DFT results

With DFT (PBEsol), we obtain for the point defect Br_S (site 1 of 2) in a sheet of Hf3S4Se2 (dopant: Br, 25%) (remark: doubtful) a workfunction of 4.5 eV.
With DFT (PBEsol), we obtain for the (100) surface of AgAl4 [C2/m] (12.3 Å film) a workfunction of 4.4 eV.
With DFT (LDA), we obtain for the (100) surface of TiVCo2Si2 [Pmn21] (7.2 Å film) a workfunction of 4.7 eV.
Calculations on a (100)-oriented surface of tetragonal Ru2LaAs2 [#139] (slab thickness = 4.2 Å) with DFT (PBE) yield a workfunction of 3.6 eV.
With DFT (PBEsol), we obtain for a (100)-oriented surface of monoclinic Co2GeSi [#4] (slab thickness = 4.5 Å) a workfunction of 4.6 eV.
Calculations on a (001)-oriented surface of orthorhombic VO2 [#62] (slab thickness = 16.8 Å) with DFT (PBEsol) yield a workfunction of 4.5 eV. Experimentally, VO2 (P21/c) has a work function of 4.81 eV.
Calculations on a (311)-oriented surface of Al (slab thickness = 8.5 Å) with r2SCAN+D3(BJ) yield a workfunction of 4.2 eV. In the lab, Al (fcc, Fm-3m) shows a work function of 4.19 eV.
Calculations on a (110)-oriented surface of tetragonal CuNiFeCr [#99] (slab thickness = 6.9 Å) with DFT (PBEsol) yield a workfunction of 4.6 eV.
With RPBE, we obtain for a (001)-oriented surface of cubic BiPb [#225] (slab thickness = 6.4 Å) a workfunction of 4.0 eV.
With DFT (PBEsol), we obtain for a (010)-oriented surface of orthorhombic GaIn2 [#69] (slab thickness = 11.9 Å) a workfunction of 4.0 eV.
Calculations on the (110) surface of MoB4 [Immm] (5.1 Å film) with DFT (PBE) yield a workfunction of 4.9 eV.
Calculations on a (010)-oriented surface of orthorhombic NbTaAsP [#44] (slab thickness = 6.8 Å) with DFT (PBE) yield a workfunction of 4.8 eV.
Calculations on the (10-10) surface of Ta2NbN3 [P-62c] (4.5 Å film) with DFT (r2SCAN) yield a workfunction of 4.4 eV.
With DFT (r2SCAN), we obtain for a (110)-oriented surface of tetragonal Al5Ni2PtRu2 [#123] (slab thickness = 8.5 Å) a workfunction of 4.8 eV.
Calculations on the (100) surface of Hf2Zr2AuCu [C2/m] (11.2 Å film) with DFT (PBE) yield a workfunction of 4.0 eV.
Calculations on an isolated sheet of rhombohedral ZrCl [#166] (3 monolayers) with PBE+D3(BJ) yield a workfunction of 3.8 eV.
Calculations on a (0001)-oriented surface of trigonal Ru9Nb2Ta [#164] (slab thickness = 6.7 Å) with DFT (PBEsol) yield a workfunction of 4.8 eV.
Calculations on a (100)-oriented surface of orthorhombic Ni2GeSi [#31] (slab thickness = 10.2 Å) with DFT (PBEsol) yield a workfunction of 4.8 eV.
Calculations on a (110)-oriented surface of B2 FeCo (slab thickness = 9.9 Å) with DFT (PBE) yield a workfunction of 4.8 eV.
With DFT (LDA), we obtain for an isolated sheet of tetragonal CuSnO2 [#99] (1L) (remark: doubtful) a workfunction of 5.4 eV.
With DFT (PBE), we obtain for a (101)-oriented surface of tetragonal Ni2SrAs2 [#139] (slab thickness = 7.7 Å) a workfunction of 4.3 eV.
Calculations on the (100) surface of TaMo2 [Fmmm] (6.3 Å film) with DFT (PBEsol) yield a workfunction of 4.0 eV.
Calculations on a (10-10)-oriented surface of trigonal MoTiN2 [#164] (slab thickness = 7.4 Å) with DFT (PBEsol) yield a workfunction of 4.3 eV.
Calculations on a (110) film of AuMg (about 9 Å thick) with DFT (PBE) yield a workfunction of 3.9 eV.